Relaxed structures from a DFT study of an N vacancy near the interface of amorphous Al2O3 on amorphous Si3N4

They can include metastable forms and reference structures, such as a clean host or a free molecule. Learned potentials proposed many of the starting structures, and made any amorphous part.

A periodic cell (Al52N71O78Si54, charge +1), relaxed in r2SCAN:
255
Lattice="11 0 0 0 11 0 0 0 22.616" pbc="T T T"
Si 0.856 6.185 0.189
Si 5.847 1.029 0.347
N 6.612 2.602 0.337
O 0.092 4.723 0.261
N 4.514 4.809 0.281
N 10.715 1.912 0.437
N 0.11 10.233 0.458
O 10.998 7.516 0.614
Si 10.129 8.886 0.678
Al 2.006 9.885 0.733
N 2.285 3.201 0.784
Si 5.975 4.154 0.795
Si 3.186 1.723 1.05
Al 8.765 2.365 0.978
O 8.511 0.567 1.083
N 2.186 6.02 1.211
N 1.985 0.601 1.309
Si 3.134 4.6 1.287
N 6.778 9.209 1.29
Si 3.287 7.314 1.418
Si 0.332 0.664 1.522
N 8.755 6.051 1.635
N 2.484 8.692 2.018
Si 7.834 10.386 1.969
N 9.308 9.14 2.193
N 6.427 4.669 2.352
N 4.684 7.01 2.398
N 4.13 1.864 2.495
Si 5.831 8.36 2.482
Si 8.662 7.476 2.613
N 8.836 3.179 2.681
Si 8.143 4.755 2.656
Si 5.125 0.448 2.844
N 3.685 4.468 2.966
N 4.844 9.668 3.005
N 10.929 0.352 3.155
Si 5.086 5.459 3.17
N 7.099 7.526 3.315
Si 3.196 9.373 3.427
N 8.119 10.794 3.638
Si 3.409 2.914 3.702
Si 9.744 10.186 3.653
N 1.712 2.525 3.943
N 2.78 10.972 3.89
N 9.616 7.305 3.962
Si 1.331 0.871 4.09
N 0.385 4.945 4.076
N 5.673 0.758 4.441
Si 8.892 3.14 4.434
N 8.443 5.053 4.412
Si 10.199 5.874 4.635
Si 7.204 6.461 4.694
N 5.688 5.663 4.78
Si 7.248 0.472 4.969
Si 0.742 3.602 4.951
N 2.808 8.824 5.087
N 10.092 9.535 5.178
N 7.71 2.229 5.275
N 4.061 2.802 5.32
N 10.265 2.825 5.477
Si 9.373 8.001 5.56
Si 2.729 10.52 5.575
N 1.183 0.303 5.729
Si 4.93 1.393 5.832
N 7.668 7.507 5.945
N 10.286 6.705 6.17
N 7.224 10.328 6.316
Si 5.21 5.55 6.421
Si 10.911 10.461 6.395
N 1.526 3.743 6.487
Si 2.979 7.855 6.458
N 3.86 0.292 6.577
Si 3.198 3.453 6.674
N 4.663 7.264 6.702
Si 7.199 2.933 6.798
N 9.742 0.536 7.037
N 3.797 4.975 7.038
N 6.075 1.651 7.14
Si 7.202 8.679 7.067
Si 10.056 2.197 7.164
N 6.298 4.407 7.246
N 1.863 6.754 7.213
Si 8.375 10.709 7.535
Si 0.182 6.515 7.55
N 8.807 9.013 7.649
N 0.463 9.447 7.638
N 8.644 2.916 7.807
N 3.208 9 7.822
N 3.519 2.539 8.105
Si 0.898 3.935 8.117
Si 3.556 0.844 8.185
Si 2.943 5.853 8.237
Si 4.575 8.015 8.232
N 10.707 5.078 8.441
N 0.278 2.39 8.455
N 6.208 8.435 8.547
Si 10.171 8.868 8.621
Si 1.852 9.663 8.634
N 2.078 0.333 8.801
Si 6.279 1.129 8.798
N 7.627 0.059 9.037
Si 6.051 4.089 9.03
N 10.687 7.369 8.95
N 2.163 4.606 9.059
N 4.789 0.491 9.351
N 3.833 6.896 9.377
N 6.718 2.569 9.541
Si 8.308 3.272 9.47
Si 3.278 3.435 9.585
N 7.516 4.838 9.578
Si 1.204 1.541 9.667
Si 10.596 6.037 9.937
N 4.68 4.318 10.002
N 9.921 9.788 9.982
Si 6.205 8.456 10.29
N 1.62 9.159 10.266
Si 8.393 10.347 10.435
N 2.353 2.454 10.621
Al 3.082 8.127 10.697
N 9.364 3.097 10.814
O 6.302 6.768 10.848
N 4.71 9.123 10.832
Si 7.677 5.768 10.9
O 9.23 6.208 10.916
Si 4.596 10.871 10.929
N 0.283 0.845 10.958
Si 0.312 10.054 10.958
Al 4.58 5.81 11.053
O 0.731 5.92 11.056
N 7.482 9.069 11.204
Si 9.854 1.62 11.556
N 8.657 0.462 11.662
O 3.266 0.114 11.931
O 3.446 6.915 11.948
N 5.681 0.461 12.116
Al 2.646 1.77 12.311
Al 9.229 4.027 12.421
O 7.669 5.003 12.439
O 0.003 9.617 12.44
O 4.967 5.165 12.805
Al 0.938 5.813 12.763
Al 7.356 0.325 12.883
Al 7.29 8.477 12.982
O 3.978 2.778 13.085
O 9.828 2.348 13.185
O 10.555 4.74 13.269
Al 5.35 1.78 13.432
O 1.978 4.452 13.357
Al 4.709 10.27 13.378
Al 4.288 7.282 13.489
O 6.149 7.255 13.488
O 1.423 1.712 13.714
O 1.138 7.207 13.708
Al 9.929 9.729 13.72
Al 6.485 5.499 13.821
O 8.871 8.271 13.804
O 7.086 1.799 13.923
Al 0.609 3.375 13.918
Al 3.674 4.409 13.94
O 3.909 8.889 13.927
O 6.604 9.868 13.892
O 8.736 10.918 14.248
O 4.483 0.609 14.49
Al 8.794 1.719 14.844
O 3.801 6.174 14.777
O 0.254 9.86 14.915
Al 0.871 8.197 15.028
Al 0.981 0.537 15.051
O 7.853 5.967 15.091
O 5.941 4.28 15.165
Al 8.809 7.418 15.398
O 8.736 3.424 15.515
Al 7.447 10.265 15.555
O 10.487 1.261 15.724
O 0.532 3.581 15.7
O 3.377 3.681 15.669
O 10.518 7.38 15.968
O 2.317 0.129 16.114
Al 4.234 0.258 16.203
Al 7.448 4.566 16.193
Al 3.092 6.762 16.244
O 2.18 8.275 16.213
O 8.094 8.771 16.331
O 8.145 0.862 16.434
Al 4.934 3.458 16.522
O 6.01 10.675 16.47
O 1.752 5.677 16.629
Al 10.053 3.567 16.677
Al 1.961 3.919 16.697
O 4.858 1.754 16.913
Al 0.163 6.287 17.202
Al 6.601 1.305 17.306
Al 2.3 9.717 17.276
Al 9.886 0.796 17.366
O 6.793 3.187 17.378
O 9.771 5.184 17.388
O 6.798 5.663 17.576
O 4.153 6.809 17.644
O 3.951 10.108 17.603
O 9.57 2.475 17.994
O 4.524 4.151 18.124
O 9.521 10.185 18.101
Al 5.843 6.959 18.226
Al 8.181 8.943 18.21
O 1.488 3.398 18.322
O 6.354 8.595 18.311
O 0.46 0.783 18.368
O 1.315 9.25 18.621
Al 5.405 10.093 18.611
Al 6.289 4.327 18.781
O 0.778 6.421 18.839
O 8.949 7.444 18.829
O 6.7 0.375 18.854
Al 9.171 5.742 19.343
Al 3.651 6.169 19.267
Al 10.96 10.274 19.306
Al 1.457 1.891 19.42
Al 9.182 3.136 19.556
O 7.896 4.448 19.617
O 3.249 1.762 19.718
Al 3.994 3.345 19.677
O 10.324 4.448 19.802
O 5.366 6.099 19.823
Al 1.073 4.797 19.947
Al 1.26 7.807 19.878
O 2.918 4.772 20.011
O 3.076 7.671 19.981
O 5.676 3.389 20.23
O 7.942 9.421 20.155
O 4.528 10.127 20.162
Al 7.874 0.283 20.311
O 8.092 2.065 20.404
O 10.843 8.766 20.44
O 9.761 0.236 20.481
Al 9.193 8.148 20.595
O 1.379 0.502 20.705
O 1.021 3.119 20.938
Al 3.333 0.309 20.951
O 9.068 6.425 21.077
O 1.104 6.325 21.201
Al 4.082 8.657 21.155
Al 7.179 3.352 21.271
O 5.89 8.028 21.442
Al 10.92 0.519 21.709
O 6.728 0.043 21.819
Al 5.305 6.283 21.837
O 2.842 9.725 21.853
Al 7.033 9.224 22.055
O 6.817 5.193 22.213
O 8.766 3.704 22.297
O 8.849 8.732 22.294
N 4.216 1.137 22.42
Al 8.692 5.46 22.503
O 3.9 7.421 22.493
Si 0.774 3.24 22.589

A periodic cell (Al52N71O78Si54, charge +1), relaxed in r2SCAN:
255
Lattice="11 0 0 0 11 0 0 0 22.616" pbc="T T T"
O 0.145 4.703 0.242
Si 0.883 6.177 0.15
Si 5.934 1.069 0.285
N 6.618 2.656 0.272
N 4.546 4.836 0.262
N 10.777 1.908 0.414
N 0.129 10.223 0.439
O 0.024 7.509 0.517
Si 10.133 8.875 0.704
Al 2.003 9.865 0.732
N 2.342 3.17 0.777
Si 6.013 4.189 0.762
Al 8.865 2.387 0.956
O 8.583 0.612 1.085
Si 3.22 1.684 1.081
N 2.211 6 1.179
Si 3.171 4.59 1.257
N 6.752 9.293 1.325
N 2.009 0.569 1.376
Si 3.308 7.29 1.392
Si 0.333 0.64 1.51
N 8.794 6.031 1.649
Si 7.316 10.878 1.879
N 2.456 8.642 2.01
N 9.473 8.991 2.239
N 6.445 4.675 2.337
N 4.685 7.026 2.406
Si 5.86 8.382 2.489
N 4.139 1.828 2.553
Si 8.694 7.477 2.611
N 8.852 3.165 2.677
Si 8.164 4.742 2.657
N 3.708 4.466 2.948
N 10.909 0.327 3.137
N 4.791 9.611 3.103
Si 5.111 5.467 3.16
Si 4.548 0.327 3.331
N 7.105 7.516 3.292
Si 3.143 9.2 3.457
Si 9.609 10.173 3.528
N 7.989 10.862 3.544
Si 3.411 2.947 3.718
N 2.877 10.933 3.928
N 1.719 2.499 3.962
N 9.505 7.213 4.036
Si 1.311 0.845 4.063
N 0.383 4.942 4.132
Si 8.857 3.107 4.431
N 8.429 4.984 4.437
N 5.569 0.729 4.583
Si 10.162 5.828 4.698
Si 7.227 6.46 4.679
N 5.694 5.664 4.777
Si 7.191 0.457 4.955
Si 0.719 3.574 4.972
N 2.716 8.771 5.098
N 9.954 9.553 5.116
N 7.656 2.211 5.276
N 4.035 2.82 5.354
N 10.24 2.788 5.478
Si 9.319 7.994 5.565
N 1.159 0.204 5.662
Si 2.714 10.456 5.658
Si 4.894 1.435 5.954
N 7.617 7.503 5.958
N 10.242 6.709 6.212
N 7.191 10.333 6.318
Si 10.834 10.422 6.33
Si 5.196 5.55 6.413
N 1.491 3.724 6.514
Si 2.919 7.801 6.469
N 3.809 0.304 6.631
Si 3.161 3.466 6.7
N 4.615 7.264 6.689
Si 7.183 2.937 6.805
N 9.722 0.523 7.036
N 3.779 4.981 7.05
Si 7.164 8.685 7.066
N 6.058 1.674 7.205
Si 10.034 2.181 7.172
N 1.819 6.721 7.235
N 6.28 4.409 7.254
Si 8.341 10.715 7.535
Si 0.138 6.512 7.582
N 0.415 9.429 7.597
N 8.762 9.016 7.659
N 8.625 2.911 7.814
N 3.149 9.002 7.782
N 3.496 2.541 8.123
Si 0.864 3.932 8.144
Si 3.515 0.849 8.239
Si 4.535 8.027 8.215
Si 2.92 5.846 8.257
N 0.246 2.384 8.473
N 10.679 5.078 8.479
N 6.162 8.449 8.54
Si 10.134 8.871 8.612
Si 1.795 9.658 8.614
N 2.028 0.327 8.809
Si 6.261 1.146 8.85
N 7.601 0.067 9.043
Si 6.044 4.098 9.04
N 10.651 7.379 8.973
N 2.14 4.601 9.075
N 4.762 0.508 9.388
N 3.801 6.916 9.37
Si 8.302 3.28 9.482
N 6.71 2.586 9.588
Si 3.261 3.439 9.601
N 7.514 4.852 9.575
Si 1.174 1.541 9.686
N 4.662 4.334 9.998
Si 10.577 6.049 9.965
N 9.908 9.814 9.961
N 1.593 9.152 10.248
Si 6.182 8.459 10.284
Si 8.377 10.351 10.431
N 2.335 2.453 10.628
Al 3.058 8.132 10.701
N 9.362 3.104 10.821
O 6.286 6.768 10.841
N 4.69 9.12 10.834
Si 7.665 5.77 10.907
O 9.218 6.212 10.946
N 0.269 0.843 10.98
Si 0.292 10.052 10.951
Si 4.576 10.862 10.957
Al 4.574 5.816 11.06
O 0.727 5.938 11.066
N 7.471 9.064 11.191
Si 9.84 1.622 11.564
N 8.64 0.468 11.657
O 3.242 0.115 11.931
O 3.438 6.918 11.948
N 5.675 0.445 12.131
Al 2.647 1.769 12.315
Al 9.228 4.031 12.431
O 7.659 4.995 12.44
O 10.979 9.58 12.419
O 4.968 5.172 12.801
Al 0.945 5.816 12.77
Al 7.358 0.324 12.891
Al 7.303 8.473 12.975
O 3.987 2.779 13.075
O 9.824 2.347 13.187
O 10.563 4.738 13.272
Al 5.352 1.779 13.435
O 1.987 4.454 13.352
Al 4.75 10.257 13.416
Al 4.293 7.279 13.486
O 6.157 7.255 13.478
O 1.432 1.716 13.713
O 1.163 7.21 13.707
Al 9.941 9.722 13.723
Al 6.489 5.502 13.821
O 8.879 8.268 13.801
O 7.089 1.796 13.926
Al 0.622 3.376 13.918
Al 3.682 4.41 13.936
O 3.921 8.884 13.934
O 6.62 9.861 13.896
O 8.75 10.916 14.242
O 4.487 0.613 14.496
Al 8.811 1.718 14.84
O 3.82 6.171 14.778
O 0.284 9.863 14.894
Al 1.007 0.538 15.047
Al 0.897 8.202 15.026
O 7.869 5.97 15.08
O 5.961 4.283 15.156
Al 8.827 7.418 15.397
O 8.758 3.427 15.497
Al 7.475 10.265 15.56
O 10.513 1.259 15.71
O 0.556 3.577 15.696
O 3.399 3.676 15.658
O 10.54 7.387 15.957
O 2.341 0.13 16.113
Al 4.257 0.268 16.212
Al 7.473 4.57 16.181
Al 3.114 6.763 16.245
O 2.206 8.278 16.209
O 8.116 8.77 16.328
O 8.174 0.865 16.427
O 6.032 10.688 16.45
Al 4.958 3.463 16.51
O 1.771 5.676 16.606
Al 10.073 3.574 16.66
Al 1.987 3.92 16.69
O 4.883 1.764 16.914
Al 0.185 6.292 17.189
Al 6.628 1.309 17.294
Al 2.335 9.718 17.273
Al 9.931 0.801 17.356
O 6.83 3.19 17.36
O 9.797 5.187 17.367
O 6.825 5.669 17.563
O 4.177 6.817 17.642
O 3.982 10.118 17.608
O 9.609 2.477 17.974
O 4.563 4.162 18.105
O 9.573 10.181 18.057
Al 5.871 6.967 18.218
Al 8.22 8.944 18.213
O 1.54 3.397 18.319
O 6.378 8.603 18.3
O 0.506 0.786 18.37
O 1.349 9.249 18.612
Al 5.435 10.099 18.621
O 6.729 0.382 18.837
Al 6.329 4.328 18.757
O 0.822 6.425 18.814
O 8.987 7.433 18.812
Al 9.21 5.745 19.344
Al 3.682 6.194 19.273
Al 10.983 10.261 19.277
Al 1.508 1.89 19.425
Al 9.228 3.136 19.537
O 7.935 4.451 19.604
O 3.303 1.772 19.735
Al 4.035 3.359 19.656
O 10.367 4.448 19.779
O 5.397 6.127 19.822
Al 1.119 4.795 19.923
Al 1.289 7.806 19.867
O 2.963 4.782 19.994
O 3.107 7.693 19.985
O 8.017 9.429 20.086
O 5.717 3.406 20.206
O 4.554 10.143 20.168
Al 7.925 0.279 20.279
O 9.811 0.245 20.445
O 8.137 2.069 20.383
O 10.872 8.766 20.419
Al 9.222 8.154 20.594
O 1.439 0.52 20.728
O 1.076 3.125 20.918
Al 3.372 0.317 20.971
O 9.11 6.425 21.07
Al 7.228 3.372 21.238
O 1.149 6.302 21.164
Al 4.12 8.677 21.16
O 5.936 8.059 21.448
Al 10.953 0.503 21.691
O 6.789 0.05 21.753
Al 5.353 6.311 21.815
O 2.879 9.731 21.876
Al 7.068 9.238 22.124
O 6.858 5.236 22.204
O 8.808 3.72 22.282
O 8.856 8.736 22.288
N 4.269 1.092 22.476
Al 8.727 5.477 22.507
O 3.936 7.431 22.484
Si 0.835 3.228 22.567

A periodic cell (Al52N71O78Si54, charge +1), relaxed in r2SCAN:
255
Lattice="11 0 0 0 11 0 0 0 22.616" pbc="T T T"
Si 0.883 6.184 0.147
O 0.119 4.721 0.232
N 6.562 2.685 0.256
N 4.532 4.856 0.257
N 10.727 1.904 0.431
O 0.002 7.51 0.472
N 0.085 10.231 0.45
Si 10.114 8.871 0.731
Al 1.973 9.86 0.712
N 2.31 3.207 0.78
Si 5.99 4.212 0.79
Si 3.213 1.712 1.025
Al 8.829 2.359 1.018
O 8.354 0.648 1.07
N 2.003 0.589 1.249
N 2.195 6.026 1.19
Si 3.157 4.614 1.282
N 6.709 9.384 1.266
Si 3.278 7.33 1.423
Si 0.351 0.645 1.52
N 8.805 6.049 1.73
N 2.449 8.693 2.015
Si 7.243 10.896 2.029
N 6.454 4.686 2.347
N 9.541 8.94 2.299
N 4.683 7.028 2.365
Si 5.794 8.441 2.431
N 4.174 1.829 2.463
N 8.853 3.15 2.697
Si 8.169 4.729 2.713
Si 8.645 7.511 2.654
N 3.724 4.466 2.949
Si 5.168 0.441 2.959
N 4.776 9.685 3.037
N 10.899 0.35 3.135
Si 5.118 5.497 3.174
N 7.042 7.621 3.252
Si 3.138 9.398 3.434
Si 9.668 10.147 3.579
N 8.078 10.819 3.617
Si 3.428 2.899 3.679
N 2.724 0 3.893
N 1.706 2.554 3.925
Si 1.272 0.9 4.098
N 0.35 5.032 4.171
N 9.215 7.177 4.189
Si 8.892 3.098 4.454
N 8.443 4.914 4.487
N 5.64 0.737 4.557
Si 7.284 6.591 4.654
N 5.741 5.738 4.761
Si 10.08 5.83 4.774
Si 7.244 0.458 4.991
Si 0.741 3.637 4.951
N 2.758 8.853 5.103
N 10.029 9.517 5.155
N 7.715 2.193 5.3
N 4.057 2.806 5.316
N 10.29 2.797 5.473
Si 2.687 10.554 5.576
N 1.135 0.321 5.737
Si 9.256 8.049 5.723
Si 4.907 1.406 5.896
N 7.545 7.54 6.034
N 10.219 6.74 6.263
Si 5.239 5.592 6.392
N 7.199 10.347 6.362
Si 10.87 10.437 6.363
N 1.534 3.759 6.487
Si 2.955 7.885 6.47
N 3.81 0.31 6.604
Si 3.205 3.48 6.663
N 4.638 7.296 6.718
Si 7.199 2.94 6.794
N 3.814 5.005 7.013
N 9.737 0.53 7.054
Si 7.123 8.727 7.12
N 6.058 1.681 7.182
Si 10.067 2.189 7.158
N 6.298 4.418 7.236
N 1.845 6.775 7.238
Si 0.17 6.542 7.599
N 8.794 9.006 7.644
N 0.436 9.435 7.636
Si 8.368 10.723 7.552
N 8.653 2.926 7.797
N 3.186 9.016 7.845
N 3.512 2.559 8.104
Si 0.913 3.942 8.11
Si 3.53 0.863 8.203
Si 2.953 5.867 8.222
Si 4.547 8.033 8.248
N 0.284 2.403 8.454
N 10.728 5.084 8.469
N 6.162 8.485 8.595
Si 10.155 8.874 8.643
Si 1.825 9.679 8.636
N 2.057 0.346 8.822
Si 6.274 1.159 8.822
Si 6.054 4.109 9.011
N 10.634 7.37 9.019
N 7.613 0.068 9.051
N 2.178 4.622 9.051
N 4.776 0.517 9.365
N 3.824 6.91 9.396
Si 8.321 3.298 9.451
N 7.521 4.877 9.55
N 6.733 2.6 9.56
Si 3.286 3.452 9.583
Si 1.196 1.564 9.678
N 4.69 4.335 10.001
Si 10.63 6.008 9.966
N 9.911 9.821 9.986
Si 6.185 8.488 10.323
N 1.602 9.174 10.271
Si 8.389 10.381 10.446
N 2.36 2.475 10.627
Al 3.061 8.143 10.709
N 9.388 3.127 10.788
Si 7.646 5.765 10.9
O 6.298 6.791 10.861
N 4.695 9.143 10.89
Si 4.587 10.894 10.934
N 0.28 0.872 10.97
Al 4.557 5.827 11.048
O 9.273 6.014 11.014
Si 0.305 10.085 10.96
O 0.773 5.925 11.078
N 7.487 9.086 11.216
Si 9.854 1.663 11.565
N 8.651 0.509 11.659
O 3.263 0.129 11.948
O 3.429 6.928 11.963
N 5.682 0.478 12.109
Al 2.654 1.79 12.318
Al 9.285 4.212 12.286
O 7.622 5.006 12.433
O 0.01 9.631 12.441
O 4.947 5.182 12.815
Al 0.981 5.824 12.787
Al 7.353 0.324 12.872
Al 7.288 8.478 12.986
O 3.989 2.788 13.117
O 9.879 2.385 13.173
O 10.571 4.784 13.28
Al 4.69 10.266 13.348
Al 5.36 1.779 13.433
O 1.98 4.438 13.38
Al 4.279 7.289 13.503
O 6.144 7.262 13.503
O 1.441 1.71 13.713
O 1.168 7.219 13.729
Al 9.944 9.717 13.723
Al 6.472 5.503 13.814
O 8.876 8.266 13.8
O 7.092 1.786 13.932
Al 0.568 3.355 13.884
O 6.607 9.871 13.881
Al 3.674 4.415 13.956
O 3.908 8.895 13.955
O 8.749 10.908 14.225
O 4.487 0.601 14.472
Al 8.816 1.723 14.789
O 3.802 6.176 14.796
O 0.264 9.851 14.926
Al 1.002 0.532 15.032
O 7.863 5.965 15.069
Al 0.884 8.194 15.054
O 5.95 4.28 15.183
Al 8.811 7.416 15.388
O 8.748 3.411 15.487
Al 7.461 10.253 15.528
O 10.502 1.257 15.689
O 0.527 3.572 15.672
O 3.395 3.717 15.735
O 10.512 7.376 15.972
O 2.335 0.127 16.103
Al 4.256 0.241 16.175
Al 7.492 4.563 16.155
O 2.192 8.265 16.241
Al 3.087 6.743 16.267
O 8.091 8.759 16.33
O 8.173 0.846 16.399
O 6.03 10.661 16.445
Al 4.959 3.449 16.533
Al 10.057 3.544 16.646
O 1.726 5.677 16.622
Al 1.926 3.924 16.68
O 4.906 1.746 16.864
Al 6.634 1.29 17.247
Al 0.131 6.265 17.197
Al 9.893 0.761 17.314
Al 2.317 9.726 17.274
O 6.868 3.182 17.379
O 9.743 5.152 17.372
O 6.825 5.671 17.55
O 3.976 10.099 17.575
O 4.166 6.7 17.667
O 9.581 2.446 17.96
O 9.533 10.165 18.083
O 4.656 4.011 18.248
Al 5.854 6.95 18.227
Al 8.183 8.939 18.213
O 0.463 0.76 18.303
O 1.422 3.425 18.308
O 6.346 8.589 18.318
O 1.363 9.255 18.641
Al 5.414 10.102 18.599
Al 6.36 4.354 18.704
O 6.734 0.386 18.797
O 0.739 6.411 18.83
O 8.906 7.432 18.86
Al 3.693 6.113 19.323
Al 10.983 10.271 19.299
Al 1.403 1.884 19.366
Al 9.177 5.77 19.413
Al 9.207 3.127 19.495
O 3.177 1.688 19.595
Al 3.995 3.219 19.729
O 7.842 4.441 19.692
O 10.299 4.445 19.806
O 5.431 6.006 19.827
Al 1.078 4.767 19.921
Al 1.271 7.788 19.868
O 2.946 4.688 19.99
O 3.109 7.631 19.974
O 7.952 9.456 20.15
O 4.481 10.136 20.123
Al 7.929 0.321 20.221
O 9.77 0.252 20.433
O 8.167 2.118 20.433
O 10.84 8.754 20.405
O 5.609 2.845 20.509
O 1.311 0.469 20.647
Al 9.184 8.177 20.639
Al 3.188 0.25 20.867
O 1.019 3.095 20.917
O 9.096 6.435 21.118
Al 4.084 8.67 21.145
O 1.158 6.277 21.154
Al 7.357 3.493 21.329
O 5.903 8.088 21.422
O 6.636 0.247 21.545
Al 10.885 0.505 21.711
O 2.783 9.698 21.807
Si 5.683 1.596 21.911
Al 5.343 6.357 21.899
Al 7.02 9.346 22.078
N 4.096 1.21 22.239
O 6.865 5.263 22.217
O 8.828 8.767 22.319
O 8.811 3.757 22.397
O 3.912 7.462 22.496
Si 0.797 3.229 22.583
Al 8.772 5.521 22.601
